Computed values

Compound & Space group & System & Functional & E$_{surf}$ [J/m²] \\
\hline
InAl$_{4}$Bi$_{2}$Sb$_{3}$ & R3m, no. 160 & (10$\bar{1}$4) facet & r²SCAN+rVV10 & 0.80 \\
BaLaAg$_{2}$O$_{4}$ & P4/mmm, no. 123 & (201) facet & DFT-r2SCAN & 0.68 \\
IrBe$_{2}$Al & Fm$\bar{3}$m, no. 225 & (100) facet & DFT-PBEsol & 1.37 \\
PbSc$_{3}$Te$_{6}$ & C2/m, no. 12 & (13$\bar{1}$) facet & DFT-r2SCAN & 0.29 \\
HfTaCo & P4/mbm, no. 127 & (001) facet, no spin & DFT-r2SCAN & 2.51 \\
ordered W$_{0.5}$Mo$_{0.5}$Te$_{2}$ & Cm, no. 8 & (001) facet & DFT-r2SCAN & 0.04 \\
YbNiSi$_{2}$ & Cmcm, no. 63 & (131) facet, no spin & DFT-r2SCAN & 1.41 \\
TiWO4 & P21/c & (010) surface & r²SCAN+rVV10 & 1.52 \\
SrNd$_{2}$Te$_{4}$ & P2/m, no. 10 & (110) facet & r²SCAN+rVV10 & 0.55 \\
hydrogen fluoride & Cmc2$_{1}$, no. 36 & (130) facet & r²SCAN+rVV10 & 0.16 \\
Sc$_{2}$ZrTe$_{2}$ & I4/mmm, no. 139 & (001) facet & DFT-r2SCAN & 0.06 \\
LaPtSi$_{2}$ & Cmcm, no. 63 & (131) facet & DFT-r2SCAN & 1.26 \\